Computed values

At the SCAN+rVV10 level, an aluminum atom occupying a germanium lattice site (Al_Ge) in tetragonal Pt2Ge [#139] (1 in every 8 substituted) shows a density of states within about 0.4 eV of the Fermi level of 0.284 states/eV per atom.
According to r²SCAN+rVV10, Ni7PdPt8 [C2/m] (far pair) has a density of states within about 0.4 eV of the Fermi level of 0.986 states/eV per atom, a spin polarisation near the Fermi level of -52.28 %, a net spin moment of the cell of 19.68 μB and a largest spin moment on one atom of 1.033 μB.